{"formula": "Ti3Ta3Al2C4", "sg": "P3m1", "case": "+1% biaxial strain in the (10-10) plane", "xc": "r²SCAN", "D(E) averaged from about 0.4 eV below to about 0.4 eV above E_F [states/eV per atom]": 0.309}
{"formula": "orthorhombic SnZrGe₂Se₈", "sg": "No. 25", "xc": "LDA", "D(E) averaged from about 0.4 eV below to about 0.4 eV above E_F [states/eV per atom]": 0.468}
{"formula": "Ta3MoS7Se", "sg": "P3m1", "xc": "PBE+D3(BJ)", "remark": "doubtful", "D(E) averaged from about 0.4 eV below to about 0.4 eV above E_F [states/eV per atom]": 0.480}
{"formula": "TaVSi4", "sg": "P2", "case": "+3% biaxial strain in the (001) plane", "xc": "GGA-PBEsol", "D(E) averaged from about 0.4 eV below to about 0.4 eV above E_F [states/eV per atom]": 0.407}
{"formula": "trigonal Cr₅FeSe₃Te₃", "sg": "No. 156", "case": "-1.5% biaxial strain in the (0001) plane, other dimensions held", "xc": "GGA-PBEsol", "D(E) averaged from about 0.4 eV below to about 0.4 eV above E_F [states/eV per atom]": 0.747, "spin polarization around the Fermi energy [%]": 17.97, "maximum spin magnetic moment on a single atom [μ_B]": 3.079, "strain energy per atom [meV atom⁻¹]": 4.326, "mean in-plane stress σ_∥ (positive = tensile) [GPa]": -2.421}
{"formula": "HfTaSi4", "sg": "Pmma", "case": "on the lattice of TiTaSi4", "xc": "r²SCAN", "D(E) averaged from about 0.4 eV below to about 0.4 eV above E_F [states/eV per atom]": 0.322}
{"formula": "A-site-ordered perovskite CaCu₃Ru₄O₁₂", "xc": "GGA-PBE", "D(E) averaged from about 0.4 eV below to about 0.4 eV above E_F [states/eV per atom]": 0.707, "spin polarization around the Fermi energy [%]": -0.14, "maximum spin magnetic moment on a single atom [μ_B]": 0.569}
{"formula": "cubic Ti₄Co₃Ni₅Sn₄", "sg": "No. 215", "case": "on the lattice of V4Co3Ni5Sn4", "xc": "GGA-PBEsol", "remark": "doubtful: the average over energy may be far from the value at the Fermi level itself, and can even change the other way", "D(E) averaged from about 0.4 eV below to about 0.4 eV above E_F [states/eV per atom]": 0.855}
{"formula": "AsAl3B2N6", "sg": "P3m1", "case": "at 6 GPa", "xc": "rev-vdW-DF2", "remark": "doubtful", "D(E) averaged from about 0.4 eV below to about 0.4 eV above E_F [states/eV per atom]": 0.206}
{"formula": "Mo3ReS8", "sg": "Pmm2", "xc": "rev-vdW-DF2", "D(E) averaged from about 0.4 eV below to about 0.4 eV above E_F [states/eV per atom]": 0.259}
{"formula": "hexagonal Zr₃Si₃Sb₈", "sg": "No. 174", "xc": "optB88-vdW", "D(E) averaged from about 0.4 eV below to about 0.4 eV above E_F [states/eV per atom]": 0.615}
{"formula": "CuO", "case": "2D slab, on the lattice of SnO", "xc": "GGA-PBE", "D(E) averaged from about 0.4 eV below to about 0.4 eV above E_F [states/eV per atom]": 0.427}